α-AlF3(01-12) with one added AlF3 unit, ligand transfer F* + SiCl4 → Cl* + SiFCl3, which hands Cl to the added Al atom (originally bonded to 5 F), 1.92 nm² cell by rev-vdW-DF2//r²SCAN+rVV10 (remark: r2SCAN+rVV10 missed its lab check on barriers; a higher saddle may lie on the way; the barrier may be largely the molecule's release from another site) → activation barrier (from the adsorbed state) 1.20 eV, transition-state energy (relative to the separated reactants) 0.67 eV, reverse barrier (from the adsorbed products) 1.01 eV